- amorphous In-Ga-Zn-O (In:Ga:Zn = 5:1:3), O atom (bonded to 4 In at 2.02 to 2.23 Å), no defects, quench #5: HSE06 on r2SCAN geometries (remark: such values missed their lab check; a learned potential made the glass) quadrupole coupling C_Q of ¹⁷O -2.44 MHz
- gaseous Co(OAc)3⁻, quartet, anion of: tris(acetato)cobalt: ωB97X-D3(BJ) shortest Co-O distance (center to ligand) 2.156 Å, longest Co-O distance (center to ligand) 2.162 Å, smallest O-Co-O angle 61 degrees, largest O-Co-O angle 161 degrees
- 2-atom Mo cluster adsorbed on Cl-passivated Si(100)-2×1, one Cl bonded to every dimer atom, lowest energy found, reactions with the surface allowed: rev-vdW-DF2 (remark: the same calculation in r2SCAN+rVV10 missed its lab check; an atom lies within the surface; may include a change of the surface itself; includes the cost of raising sunken adatoms to the surface; it reacts with the surface, and a lower structure may well be missing) binding energy per atom against isolated adatoms (positive if bound) 0.87 eV
- pristine α-Al2O3(1-102), S atom (in SH; bonded to H, and to Al of the surface; accepting an H bond from O) of reacted H2S (split into SH (on Al) and H (on O)), adsorbate coverage of 0.82 per nm²: HSE06 ΔSCF on r2SCAN+rVV10 geometries (remark: not checked against measurements; other products may be lower) core-level S 2p3/2 binding-energy shift (relative to S bonded to 2 H in gaseous H2S) -3.19 eV